{"formula": "the reaction Ti(Cp)* → Ti* + (Cp)* on Si-terminated C54-TiSi2(111)", "xc": "optB88-vdW//rev-vdW-DF2", "remark": "the same calculation in rev-vdW-DF2 missed its lab check", "transition-state energy relative to the adsorbed reactant [eV]": 2.29}
{"formula": "the reaction CH3OH* → CH3O* + H* on Si-terminated NiSi2(111)", "xc": "RPBE//rev-vdW-DF2", "transition-state energy relative to the adsorbed reactant [eV]": 0.51, "ETS relative to the gas-phase reactant [eV]": 0.54}
{"formula": "SiH₃F(a) → SiH₂F(a) + H(a) on the Mo(321) facet", "xc": "rev-vdW-DF2", "remark": "this method missed its lab check; it probably has a faster way to split", "transition-state energy relative to the adsorbed reactant [eV]": 0.00, "ETS relative to the gas-phase reactant [eV]": -2.30}
{"formula": "reaction Ru(CH2CHCHCH2)(PhEt)* → Ru(CH2CHCHCH)(PhEt)* + H* on Ru(0001) precovered with 7.5 H per nm²", "case": "1.59 nm² cell, PhEt: ethylbenzene", "xc": "r2SCAN+rVV10//rev-vdW-DF2", "remark": "the same calculation in rev-vdW-DF2 missed its lab check on clean surfaces' barriers; the barrier may be far too high, as the path may not begin at the reactant's lowest pose", "transition-state energy relative to the adsorbed reactant [eV]": 0.82, "ETS relative to the gas-phase reactant [eV]": -2.80, "change in transition-state energy from the clean surface, with both energies relative to the gas [eV]": 0.68}
{"formula": "elementary step PH* → H* + P* on the Si-terminated (011) facet of PtSi (indexed in the cell with b < a < c)", "xc": "RPBE//rev-vdW-DF2", "transition-state energy relative to the adsorbed reactant [eV]": 0.57}
{"formula": "the reaction HI* → H* + I* on Si-terminated hexagonal MoSi2(10-11)", "xc": "rev-vdW-DF2", "remark": "this method missed its lab check", "transition-state energy relative to the adsorbed reactant [eV]": 0.03, "ETS relative to the gas-phase reactant [eV]": -0.28}
{"formula": "elementary step *Rh(CH₃C(O)CHC(CH₂)O)(acac) → *Rh(acac) + *CH₃C(O)CHC(CH₂)O over Rh(211)", "case": "acac: acetylacetonate", "xc": "optB88-vdW//rev-vdW-DF2", "remark": "the same calculation in rev-vdW-DF2 missed its lab check", "transition-state energy relative to the adsorbed reactant [eV]": 0.89}
{"formula": "reaction Al(CH3)2(Cp)* → Al(CH3)2* + (Cp)* on Al-terminated γ-TiAl(110)", "xc": "RPBE//rev-vdW-DF2", "remark": "only an estimate, as no saddle converged; further bonds break past the saddle; the reactant is unbound in this method, so this means little", "transition-state energy relative to the adsorbed reactant [eV]": 0.38}
{"formula": "elementary step MoO₂Br₂* + * → MoOBr₂* + O* on Mo₃Si(110) with Si termination", "xc": "optB88-vdW//rev-vdW-DF2", "remark": "the same calculation in rev-vdW-DF2 missed its lab check; it probably has a faster way to split", "transition-state energy relative to the adsorbed reactant [eV]": 0.76, "ETS relative to the gas-phase reactant [eV]": -2.59}
{"formula": "surface reaction BN(ads) → B(ads) + N(ads) on Ni/Si-terminated NiSi(111)", "xc": "RPBE//rev-vdW-DF2", "remark": "the barrier may be far too high, as the path may not begin at the reactant's lowest pose", "transition-state energy relative to the adsorbed reactant [eV]": 1.52}
{"formula": "the reaction SiH3N(C(CH3)(NCH3))(CH3)* → Me-amd* + SiH3* on Ru/Si-terminated CsCl-type RuSi(110)", "case": "Me-amd: N,N'-dimethylacetamidinate", "xc": "RPBE//rev-vdW-DF2", "remark": "it probably has a faster way to split", "transition-state energy relative to the adsorbed reactant [eV]": 0.90, "ETS relative to the gas-phase reactant [eV]": 0.14}
{"formula": "reaction Ta(N(CH3)2)2(NH)* → Ta(HN(CH3)2)(N(CH3)2)N* on N-terminated ε-TaN(10-11)", "xc": "RPBE//rev-vdW-DF2", "transition-state energy relative to the adsorbed reactant [eV]": 1.53}
{"formula": "cyclo[CCCH₂CH₂CCHCH₂CH₂]_ads → cyclo[CCCH₂CH₂CHCCH₂CH]_ads + H_ads at the iridium (211) surface", "xc": "r2SCAN+rVV10//rev-vdW-DF2", "remark": "the same calculation in rev-vdW-DF2 missed its lab check", "transition-state energy relative to the adsorbed reactant [eV]": 0.73}
{"formula": "loss of a C atom from CH₂C* to the Al/Co-terminated CoAl(110) surface, leaving CH₂* + C*", "xc": "r2SCAN+rVV10//rev-vdW-DF2", "remark": "the same calculation in rev-vdW-DF2 missed its lab check; the slab's lower magnetic state isn't used", "transition-state energy relative to the adsorbed reactant [eV]": 2.08}
{"formula": "surface dissociation step SiHCl₂* + * → SiCl₂* + H* on Si/Ti-terminated Ti₅Si₃(0001)", "xc": "RPBE//rev-vdW-DF2", "remark": "the program warned about an electronic state", "transition-state energy relative to the adsorbed reactant [eV]": 0.42}
{"formula": "the reaction NH3* → NH2* + H* on Ni-terminated δ-Ni2Si(100) (axes b < a < c)", "xc": "rev-vdW-DF2", "remark": "this method missed its lab check", "transition-state energy relative to the adsorbed reactant [eV]": 1.46, "ETS relative to the gas-phase reactant [eV]": 0.23}
{"formula": "the reaction Ir(cod)* → Ir(cyclo[CH2CH2CHCHCH2CHCHCH])* + H* on Al/Ir-terminated IrAl(110)", "case": "cod: 1,5-cyclooctadiene", "xc": "RPBE//rev-vdW-DF2", "transition-state energy relative to the adsorbed reactant [eV]": 1.33}
{"formula": "reaction Sc(acac)2* → Sc(CH3C(O)CHC(CH2)O)(acac)* + H* on Al/Sc-terminated Al3Sc(111)", "case": "acac: acetylacetonate", "xc": "r2SCAN+rVV10//rev-vdW-DF2", "remark": "the same calculation in rev-vdW-DF2 missed its lab check", "transition-state energy relative to the adsorbed reactant [eV]": 0.66}
{"formula": "loss of a C atom from CNH* to the N/Ti-terminated TiN(100) surface, leaving NH* + C*", "xc": "optB88-vdW//rev-vdW-DF2", "remark": "the same calculation in rev-vdW-DF2 missed its lab check", "transition-state energy relative to the adsorbed reactant [eV]": 1.45}
{"formula": "elementary step SiIN(C(CH₃)(NCH₃))(CH₃)* → SiN(C(CH₃)(NCH₃))(CH₃)* + I* on CoSi(100) with mixed Co/Si termination", "xc": "r2SCAN+rVV10//rev-vdW-DF2", "remark": "the same calculation in rev-vdW-DF2 missed its lab check; an adsorbate has partly split; close to its periodic image, so may depend on the cell's size; the slab's lower magnetic state isn't used; the top lies below the separated reactants or products", "transition-state energy relative to the adsorbed reactant [eV]": 0.10}
{"formula": "CH₃CH₂CH₂(ads) → CH₃CHCH₂(ads) + H(ads) on Si-terminated RhSi(011) (MnP type, axes b < a < c)", "xc": "rev-vdW-DF2", "remark": "this method missed its lab check", "transition-state energy relative to the adsorbed reactant [eV]": 1.20}
{"formula": "dissociation of adsorbed SiOH into adsorbed OH and an adsorbed Si atom on Si-terminated Mo₅Si₃(110)", "xc": "r2SCAN+rVV10//rev-vdW-DF2", "remark": "the same calculation in rev-vdW-DF2 missed its lab check", "transition-state energy relative to the adsorbed reactant [eV]": 1.20}
{"formula": "NH* → H* + N* on Si-terminated NbSi₂(101̄2)", "xc": "rev-vdW-DF2", "remark": "this method missed its lab check; the surface itself rearranges", "transition-state energy relative to the adsorbed reactant [eV]": 1.41}
{"formula": "the reaction Mo(N(CH3)2)4(NH)* → Mo(HN(CH3)2)(N(CH3)2)3N* on Mo/N-terminated β-Mo2N(001)", "xc": "r2SCAN+rVV10//rev-vdW-DF2", "remark": "the same calculation in rev-vdW-DF2 missed its lab check", "transition-state energy relative to the adsorbed reactant [eV]": 1.36}
{"formula": "CH₂CNHCH(a) → CH₂CNHC(a) + H(a) on the Co(0001) facet", "xc": "r2SCAN+rVV10//rev-vdW-DF2", "remark": "the same calculation in rev-vdW-DF2 missed its lab check", "transition-state energy relative to the adsorbed reactant [eV]": 0.81}
{"formula": "elementary step CH₃CHCHC* + * → CH₂CHCHC* + H* on CoSi₂(111) with Si termination", "xc": "optB88-vdW//rev-vdW-DF2", "remark": "the same calculation in rev-vdW-DF2 missed its lab check", "transition-state energy relative to the adsorbed reactant [eV]": 1.24}
{"formula": "H elimination from cyclo[CH₂CH₂CH₂CH₂CHCH]* to give cyclo[CH₂CH₂CH₂CHCHCH]* + H* on the Si-terminated (112) face of tetragonal WSi₂", "xc": "RPBE//rev-vdW-DF2", "transition-state energy relative to the adsorbed reactant [eV]": 0.65, "ETS relative to the gas-phase reactant [eV]": 0.31}
{"formula": "conversion of cyclo[CH(SiCl₂)CHCHCHCH](ads) to Cp(ads) and SiCl₂(ads) on TiSi(210) terminated by silicon (cell setting b < c < a)", "xc": "optB88-vdW//rev-vdW-DF2", "remark": "the same calculation in rev-vdW-DF2 missed its lab check; the saddle has no imaginary mode on a rigid slab; the saddle is mainly another motion than the bond's breaking", "transition-state energy relative to the adsorbed reactant [eV]": 0.40}
{"formula": "the reaction CH2CHCH* → CHCHCH* + H* on Al-terminated RuAl(100)", "xc": "optB88-vdW//rev-vdW-DF2", "remark": "the same calculation in rev-vdW-DF2 missed its lab check", "transition-state energy relative to the adsorbed reactant [eV]": 1.34}
{"formula": "*Al(Me-amd)I → *Al(Me-amd) + *I on RhAl(110) (Al/Rh termination)", "case": "Me-amd: N,N'-dimethylacetamidinate", "xc": "rev-vdW-DF2", "remark": "this method missed its lab check; a pose with a barely broken bond is lower", "transition-state energy relative to the adsorbed reactant [eV]": 0.01}
{"formula": "C₂H₂* dissociation to CHC* + H* over O-precovered (13.7 nm⁻²), Al-terminated θ-CuAl₂(001)", "case": "1.46 nm² cell", "xc": "rev-vdW-DF2", "remark": "this method missed its lab check on clean surfaces' barriers; the surface itself rearranges; the layer rearranges into a lower form than its reference; an adsorbed state may be short-lived; the layer has a lower arrangement that the search missed; counts from the reactant's rearranged layer; may include a further rebuilding of the surface", "transition-state energy relative to the adsorbed reactant [eV]": 2.04}
{"formula": "the reaction Al(CH3CH(CH2)CH3)(N(CH3)2)* → Al(N(CH3)2)* + CH3CH(CH2)CH3* on Al-terminated Al3Ta(110)", "xc": "optB88-vdW//rev-vdW-DF2", "remark": "the same calculation in rev-vdW-DF2 missed its lab check", "transition-state energy relative to the adsorbed reactant [eV]": 1.03}